r2SCAN predicts that rhombohedral barium bismuthate(112̄0) surface (space group #148) (6.2 Å slab) has a surface energy σ of 0.7 J m⁻². PBEsol gives a neutral I vacancy (site 1 of 2) in Na2TlBiI6 (space group R3) (30-atom cell, from the pure elements) an energy of formation of 2.2 eV. r2SCAN predicts that titanium-site gold in tetragonal strontium titanate (space group #140) (site fraction 1/8) (remark: doubtful) has a total spin moment per cell of 0.111 Bohr magnetons and a maximum local spin moment of 0.049 Bohr magnetons. LDA gives the neutral hydrogen interstitial in Ni₆InSb (space group #187) (24-atom supercell) a N(E) within ~0.4 eV of EF of 0.793 states/eV per atom. MACE-MPA-0 (machine-learned potential) predicts that a neutral rhodium antisite on the zirconium site in HfZrMoRh (space group #216) (vs. pure elements, 32 atoms/cell) has an energy of formation of 1.2 eV. r2SCAN gives a neutral sodium antisite on the lithium site in Na₃LiWO₅ (space group #2) (vs. pure elements, 40 atoms/cell) an energy of formation of 0.8 eV. r2SCAN gives thallium-site tin in CrVO4-type thallium(III) phosphate (site fraction 1/6) a substitution energy of -2.0 eV. rSCAN predicts that a neutral vacant tellurium site in KScSeTe (space group #160) (vs. pure elements, 28 atoms/cell) (remark: doubtful: it includes the strain energy of another functional's geometry) has an energy of formation of 3.7 eV. r2SCAN predicts that a neutral vacant silicon site (site 1 of 3) in Ti₁₃Si₃ (space group #25) (32-atom supercell) has an average nearest-neighbor outward relaxation at the defect site of 0.032 Å and a largest atomic shift in the host crystal of 0.106 Å. r2SCAN predicts that Br substituting for Te in Ca2TeCl2 (space group P-3m1) (1 in 6) has a calculated widest band gap in the vicinity of the Fermi level of 3.029 eV and a calculated electronic gap between occupied and empty levels of 0.000 eV. r2SCAN predicts that YFe₄Ge₂(100) surface (space group #136) (7.1 Å slab) (remark: doubtful) has a work function of 4.5 eV. r2SCAN gives MgZr₄Zn(110) surface (space group #123) (8.9 Å slab) a N(E) within ~0.2 eV of EF of 1.095 states/eV per atom.